{"formula": "tetragonal CrAlHfN₃", "sg": "I4mm, No. 107", "xc": "BLYP", "magnetic moment per atom [μ_B/atom]": 0.4}